Calculated properties

Task: estimate the PBEsol result for ordered ZrSi$_{0.5}$Ge$_{0.5}$(010) surface in P2$_{1}$/m, no. 11 (7.7 Å thick film) (remark: doubtful: it includes the strain energy of another functional's geometry).
Answer: E$_{surf}$ 1.87 J/m2

Task: estimate the PBE+D3(BJ) result for neutral $\mathrm{V_{Sb}}$ in SbSBr in Pnma, no. 62 (24-atom simulation cell).
Answer: avg. 1NN radial relaxation around the defect (+ outward, − inward) -0.525 angstrom and maximum host-atom displacement 2.224 angstrom

Q: What does PBE give for HfTi2N3 in P-3m1?
A: The average DOS within approximately ±0.4 eV of the Fermi level is 0.365 states/eV per atom.

Task: estimate the PBE result for NbVAs$_{4}$(010) surface in Cm, no. 8 (6.7 Å thick film).
Answer: WF 4.52 eV

Task: estimate the LDA result for InAl$_{2}$AsSb$_{2}$(11-20) surface in P3m1, no. 156 (8.7 Å thick film) (remark: doubtful: it includes the strain energy of another functional's geometry).
Answer: E$_{surf}$ 0.61 J/m2

Task: estimate the PBEsol result for ordered GaP$_{0.2}$As$_{0.8}$(11-20) surface in R3m, no. 160 (4.0 Å thick film).
Answer: E$_{surf}$ 0.58 J/m2

Task: estimate the PBE+D3(BJ) result for beta-GaSe.
Answer: unit-cell parameter a 3.774 angstrom and lattice parameter c 15.94 angstrom
Experimentally, it has a = 3.759, c = 16.04 Å (β).

Q: What does PBEsol give for the (11-20) surface of AgCuAl3 in P3m1 (8.4 Å film)?
A: The WF is 4.47 eV.

Q: What does LDA give for a nanosheet of MnBi$_{2}$Te$_{4}$ in R-3m, no. 166 (2-layer)?
A: The effective mass of electrons is 0.73 m_e.

Q: What does HSE06@PBE give for Al5In2GaAs8 in I-4m2?
A: The computed bandgap is 1.69 eV.

Task: estimate the PET-OMAD-S (machine-learned potential) result for the (001) surface of NbV2Si6 in C222 (12.8 Å film).
Answer: E$_{surf}$ 2.19 J/m2

Q: What does r2SCAN give for IrAl$_{3}$(111) surface in Pm-3m, no. 221 (13.3 Å thick film)?
A: The WF is 4.46 eV.

Task: estimate the r²SCAN+rVV10 result for a nanosheet of NbWS$_{4}$ in Cm, no. 8 (2-layer).
Answer: average DOS within approximately ±0.2 eV of the Fermi level 0.406 states/eV per atom

Q: What does r2SCAN give for neutral $\mathrm{V_{Nb}}$ in NbSiC$_{2}$ in P6$_{3}$mc, no. 186 (relative to the pure elements, supercell of 32 atoms)?
A: The E$_{f}$ is 3.32 eV.

Task: estimate the PBE+D4 result for KF(001) surface in Fm-3m, no. 225 (13.6 Å thick film).
Answer: CBM depth below vacuum 0.61 eV

Q: What does PBE+D3(BJ) give for a nanosheet of ordered In$_{0.5}$Ga$_{0.5}$Se in R3m, no. 160 (2-layer)?
A: The computed bandgap is 1.01 eV.